Calculated properties

| Formula | System | Functional | Remark | Core-level O 1s binding energy (from the vacuum level of the adsorbate-free surface, calibrated to one measured line) [eV] | Core-level O 1s binding-energy shift (relative to the substrate's own line) [eV] |
|---|---|---|---|---|---|
| CH3-terminated amorphous SiO2 (4.1 Si-CH3 nm⁻²) | O atom (in a molecule with no bond to the surface; bonded to H and S; donating an H bond to O) of intact adsorbed MeSO3H, surface concentration Γ = 0.69 nm⁻² | PBEsol ΔSCF on r2SCAN+rVV10 geometries | its lab check passed, but had no case like this; one small patch, and a learned potential made the glass | 538.18 | 0.87 |
| am-Al2O3 with a surface F concentration of 7.2 at./nm² | O atom (bonded to H and C, and to Al of the surface) of intact adsorbed EtOH, surface concentration Γ = 0.90 nm⁻² | HSE06 ΔSCF on r2SCAN+rVV10 geometries | its lab check passed, but had no case like this; one small patch, and a learned potential made the glass; the surface is metastable, as it has a lower form | 541.09 | 3.37 |